Simulation summary

Q: What does r2SCAN give for the (100) surface of AgZn2GaO4 (I-42m) (9.6 Å film)?
A: The ionization potential is 6.97 eV.

Q: What does HSE06 give for the (11-20) surface of B3P2As (P3m1) (6.5 Å film)?
A: The electron affinity is 4.76 eV.

Task: estimate the MACE-MPA-0+D3(BJ) (machine-learned potential) result for Pb₂MgI₆ (C2/m, no. 12).
Answer: shear modulus (Hill average) 6.00 GPa, Young's modulus (Hill average) 15.82 GPa and Poisson's ratio (Hill average) 0.318

Task: estimate the MACE-MPA-0 (machine-learned potential) result for the (110) surface of RuIrCuAl (P4mm) (4.0 Å film).
Answer: surface energy 2.02 J/m2

Q: What does HSE12 give for a (101)-oriented film of Au₅Co (t_film ≈ 11 Å, surface ∥ parent {331}_cubic, outermost Au → Ni)?
A: The density of states within about 0.2 eV of the Fermi level is 0.237 states/eV per atom, the spin polarisation near the Fermi level is -5.41 % and the largest spin moment on one atom is 2.501 μB.

Q: What does vdW-DF-C09 give for CoLa₂CaO₆ (R3̄, no. 148)?
A: The density of states within about 0.4 eV of the Fermi level is 0.409 states/eV per atom, the spin polarisation near the Fermi level is -84.34 % and the largest spin moment on one atom is 0.782 μB.

Q: What does r2SCAN give for H substituting for O in cubic ReO3 (Pm-3m) (1 in 24)?
A: The density of states within about 0.4 eV of the Fermi level is 0.225 states/eV per atom.

Task: estimate the r2SCAN result for a Mo₃Ta₂(1 1 0) slab (P4/mmm, no. 123) (slab thickness = 4.5 Å).
Answer: mean distance to the nearest neighbour 2.620 Å, distance between the film's outermost nuclei 2.154 Å and shortest distance between two atoms 2.531 Å